First-principles data

| compound | space group | case | functional | remark | result |
|---|---|---|---|---|---|
| Rh3 W1(10-10) surface | P6₃/mmc | outermost layer 2 Rh, subsurface WRh | r²SCAN | - | shift of the outer Rh atoms toward the vacuum, relative to the slab midplane -0.08 angstrom |
| In3GaN4 | Cm | self-trapped hole | r²SCAN | no self-trapped carrier was found | self-trapping energy 0.00 eV |
| wurtzite zinc oxide | - | diffusion of interstitial argon, q=0 | r²SCAN | this method missed its lab check | migration energy barrier E_m within the (0 0 1) plane 0.69 eV |
| Hg1 In2 Te2(001) surface | P2₁/m | outermost layer Hg, subsurface InTe | r²SCAN+rVV10 | - | work function 4.3 eV |
| AgNb3O8 | Ibam | - | r²SCAN | - | E_form -2.5 eV/atom |
| O24 Ti7 Zr5 | Pc | interstitial oxygen | r²SCAN with HSE06 band edges | - | number of unpaired spins in charge state +4 2; number of unpaired spins in charge state +3 1; number of unpaired spins in charge state +2 0.00; number of unpaired spins in charge state +1 1; number of unpaired spins in charge state 0 0.00; number of unpaired spins in charge state -2 0.00 |
| Ag2 Ba1 S3 Se1 Sn1 | P1 | barium vacancy, growth conditions most conducive to defect formation | r²SCAN+rVV10 with HSE06 band edges | - | formation energy ΔE_f with the Fermi level at the center of the bandgap -0.02 eV |
| chalcopyrite silver gallium sulfide | I-42d | interstitial gallium | r²SCAN with HSE06 band edges | further charges may be stable | 300 K emission peak width (FWHM) for capture of a CBM electron by the +2 charge state 0.32 eV |
| Ni1 P1 W1(10-10) surface | P-62m | outermost layer half a layer of Ni1 P1 W1, subsurface Ni | r²SCAN | - | direction-averaged surface stress (tensile positive) 1.2 N/m |
| Ge1 P4 Si1 Zn2 | I-4 | antimony-on-germanium substitution, growth conditions most conducive to defect formation | r²SCAN with HSE06 band edges | - | defect formation energy ΔH_D,q (q = +1, E_F = E_V) 0.24 eV; defect formation energy ΔH_D,q (q = 0, E_F = E_V) 1.76 eV; defect formation energy ΔH_D,q (q = -1, E_F = E_V) 3.57 eV |
| Ti₂Al₀.₇₅Ga₀.₂₅C | P6₃/mmc | randomly mixed alloy | r²SCAN | - | ΔE_mix 2.3 meV/atom; enthalpic interaction parameter 0.049 eV per shared site; density ρ 4.38 g/cm3; relative volume of mixing ΔV_mix/V_Vegard 0.0 % |
| germanium ditelluride(101) surface | I-42d | outermost layer half a layer of Te, subsurface Te and Ge | r²SCAN+rVV10 | - | surface energy per unit area 0.4 J m⁻² |
| zinc tantalate(110) surface | P4₂/mnm | outermost layer 2 O, subsurface O, from the bulk band edges | HSE | - | electron affinity 3.9 eV |
| corundum alumina | - | diffusion of interstitial indium, q=+1 | HSE | - | migration energy barrier along the [0 0 1] direction 1.55 eV |
| tetragonal molybdenum monoboride | - | neutral boron vacancy, μ_B at the B-rich limit | r²SCAN | - | defect formation energy 1.1 eV |
| scheelite-type LiBiF₄(112) surface | - | outermost layer F, subsurface 2 F | r²SCAN | - | theoretical surface band gap 5.02 eV |
| copper(I) tetrabromoaluminate | P-42c | interstitial bromine, atomic chemical potentials pinned by the products of host decomposition | r²SCAN+rVV10 with HSE06 band edges | - | defect formation energy ΔH_D,q (q = 0, E_F = E_V) 1.81 eV; defect formation energy ΔH_D,q (q = -1, E_F = E_V) 3.56 eV |
| AlN | P63mc | Ag migration by the interstitial mechanism, wurtzite, charge +1 | r²SCAN | - | 2D migration barrier in the (0 0 1) plane 0.91 eV; upper bound on the 3D migration barrier 1.78 eV |
| GdNbO4 | C2/c | (110) surface, ending in GdO over O, from the bulk band edges | HSE | - | electron affinity 1.0 eV |
| Ba2InTaO6 | Fm-3m | K on Ba's site | r²SCAN with HSE06 band edges | - | 300 K emission peak width (FWHM) for capture of a CBM electron by the 0 charge state 0.61 eV |
| Cd1 Ga4 Sb4 Se1 | R3m | gallium vacancy, 3a site at x = 0, y = 0, z = 0.4, growth conditions giving the lowest defect formation energy | r²SCAN+rVV10 with HSE06 band edges | further charges may be stable | defect formation energy ΔH_D,q (q = -2, E_F = E_V) 1.94 eV; defect formation energy ΔH_D,q (q = -3, E_F = E_V) 2.71 eV |
| Be1 Hg4 Se5 | I-4 | mercury on the selenium site, 8g site at (0.08, 0.82, 0.79), under growth conditions most favorable to the defect | r²SCAN+rVV10 with HSE06 band edges | - | defect formation energy ΔH_D,q (q = +2, E_F = E_V) -0.20 eV; defect formation energy ΔH_D,q (q = +1, E_F = E_V) 0.41 eV; defect formation energy ΔH_D,q (q = 0, E_F = E_V) 1.02 eV |
| La4Cu3MoO12 | P21/m | (001) surface, ending in O over La2MoO5, from the bulk band edges | r²SCAN | - | E_vac − E_VBM 5.4 eV |
| Ca4 Ge1 N4 | P2₁/c | oxygen-on-nitrogen substitution, 4e site, x = 0.09, y = 0.75, z = 0.51, in the growth limit that most favours the defect | r²SCAN with HSE06 band edges | - | defect formation energy ΔH_D,q (q = +1, E_F = E_V) -0.75 eV; defect formation energy ΔH_D,q (q = 0, E_F = E_V) 1.68 eV; defect formation energy ΔH_D,q (q = -1, E_F = E_V) 4.48 eV |
| Fe1 La3 Mn1 S7(11-20) surface | P6₃ | outermost layer La, subsurface LaS₂ | r²SCAN | - | filled surface-state position with respect to the VB maximum 0.18 eV; energy of the lowest unoccupied surface state below the CBM 0.45 eV; direction-averaged surface stress (tensile positive) 0.3 N/m |
| In2S3 | R-3c | S vacancy, in the growth that favours it most | r²SCAN with HSE06 band edges | - | defect formation energy ΔH_D,q (q = +2, E_F = E_V) -1.77 eV; defect formation energy ΔH_D,q (q = +1, E_F = E_V) -0.40 eV; defect formation energy ΔH_D,q (q = 0, E_F = E_V) 0.99 eV |
| Ag1 Ca1 Sb1 Te3 | P2₁/m | lithium-on-calcium substitution | DD-RSH-CAM | - | (0/−) charge transition level above the VBM 0.00 eV; (0/−) charge transition level below the CBM 1.23 eV |
| Be3 O4 Zn1(103) surface | I-42m | outermost layer half a layer of O, subsurface Zn and, on the other side, outermost layer half a layer of O, subsurface Be | r²SCAN | - | mean surface excess energy per unit area 1.79 J m⁻²; filled surface-state position with respect to the VB maximum 0.69 eV; energy of the lowest unoccupied surface state below the CBM 1.10 eV; directionally averaged mean tensile surface stress f 1.4 N/m |
| Hf2 Ru3 Sb2(01-15) surface | R3m | outermost layer Hf, subsurface Ru and Sb, from the bulk band edges | r²SCAN | - | E_vac − E_VBM 3.5 eV |
| SrAl2SiO3N2 | P212121 | (010) surface, ending in N (out of AlN) over Al (out of AlN), Sr, O, AlON, SiO, SiO, AlON, O, Sr, AlN, AlN and Sr, from the bulk band edges | r²SCAN | - | electron affinity 1.4 eV |
| In2 S1 Te2(130) surface | Imm2 | outermost layer In, subsurface Te, from the bulk band edges | HSE | - | E_vac − E_VBM 6.5 eV |
| Mg7 Zr1(101) surface | I4/mmm | outermost layer Mg, subsurface Mg, Mg, Mg and Zr and, on the other side, outermost layer Mg, subsurface Mg, Mg and Zr | r²SCAN | - | mean surface excess energy per unit area 1.07 J m⁻²; directionally averaged mean tensile surface stress f 0.4 N/m |